First-principles data

When CdSnAs2 (P-4m2) (-1.2% biaxial strain in the (001) plane) is calculated with PET-OMat-S (machine-learned potential), the strain energy is 1.626 meV atom⁻¹ and the mean in-plane normal stress in the tension-positive convention is -0.766 GPa.

We ran PET-OMAD-S (machine-learned potential) on LiAg (Fd-3m, #227) and found that its heat of formation is -0.14 eV/atom.

We ran DFT-PBEsol on ordered Zn1.5Cd0.5BiPN4 (P1, #1) and found that its volume is 12.7 Å^3/atom.

We ran DFT-PBEsol on Hf2Zr3N4 (P-3m1, #164) (remark: without LO-TO splitting) and found that its ω_max(Γ) is 524 cm^-1.

We ran DFT-PBEsol on Ta2NbMoP4 (P3m1, #156) and found that its DOS near EF (about ±0.2 eV) is 0.315 states/eV per atom, its G_Hill is 136.4 GPa, its Young's modulus (Voigt–Reuss–Hill average) is 338.0 GPa, its elastic constant C11 is 320.3 GPa, its elastic constant C12 is 115.3 GPa and its elastic constant C13 is 168.8 GPa.

We ran SCAN on Si2TiS3Se3 (P3m1, #156) (remark: doubtful: it includes the strain energy of another functional's geometry) and found that its heat of formation is -0.78 eV/atom.

We ran PBEsol+SOC on W3Fe5 (P4/mmm, #123) (under an applied pressure of 3 GPa) and found that its DOS near EF (about ±0.2 eV) is 0.799 states/eV per atom, its largest atomic spin magnetic moment is 2.050 μ_B and its largest single-atom μ_orb (magnitude) is 0.098 μ_B.

When Bi2InTe4Cl (C2/m, #12) is calculated with DFT (r2SCAN) (remark: doubtful), the average high-frequency dielectric constant is 12.91 and the static refractive index n(0) averaged over directions is 3.593.

When ordered In0.5Al0.5BN2 (Pm, #6) ([001] axis strained uniaxially by -2.25%) is calculated with MS1, the strain energy is 5.889 meV atom⁻¹ and the σ (uniaxial, tension positive) is -9.050 GPa.

We ran GAM on Zr2FeRh (P4/mmm, #123) and found that its volume is 17.6 Å^3/atom.

We ran DFT-PBEsol on KHI2 (I4/mcm, #140) (biaxial ε∥ = +3%, (001) plane) and found that its calculated band gap is 3.71 eV.

When Pb2GeTe2F2 (P-4m2, #115) is calculated with SCAN+rVV10, the calculated band gap is 0.00 eV.